DFT results

formula; symmetry; theory; result
Na₃LiTeO₅; No. 2; r²SCAN; "ΔE_hull 0.0 meV per atom; cohesive energy 3.88 eV atom⁻¹; calculated density 4.03 g/cm³; formation energy E_f calculated with spin–orbit coupling (SOC) -1.749 eV atom⁻¹"
PdPt₂Au₉; No. 123; r²SCAN; "bare conduction-electron plasma energy E_p 6.88 eV; ħω of the lowest plasmon 23.71 eV; localised surface plasmon Q factor (−ε_1/ε_2) for 633 nm light 0.50; percentage of solar radiation absorbed by an opaque slab 34 %; VLT (10 nm film) 31 %; width of the energy range where the principal components of Re ε differ in sign 0.00 eV"